{"formula": "BaCu₂As₂", "sg": "I4/mmm", "case": "Ag substituting for Cu (AgCu), 1/10 substitution", "xc": "DFT-LDA", "remark": "doubtful: it includes the strain energy of another functional's geometry", "substitutional energy [eV]": 0.27}
{"formula": "WMoSTe₃", "sg": "P3m1", "case": "P substituting for S (PS), 1/4 substitution", "xc": "PET-OMat-S (machine-learned potential)", "remark": "doubtful: it includes the strain energy of another functional's geometry", "substitutional energy [eV]": 1.12}